| crystal | space group | case | functional | remark | result |
|---|---|---|---|---|---|
| Zr2S | P63/mmc | at 2.5 GPa | HSE06 | - | average volume per atom 19.8 Å³/atom |
| Mn₃Pb₃Se₅Te | P3m1 | - | SevenNet-l3i5 (machine-learned potential) | - | bulk modulus B_0 51 GPa |
| NpAlGa | P6₃/mmc | - | HISS | - | net magnetization 1.41 μ_B/atom |
| PbFe4As10O22 | P-1 | - | rVV10 | not the ground state | wavenumber of the lowest-lying optical phonon at the Brillouin zone centre (negative if imaginary) 36.14 1/cm |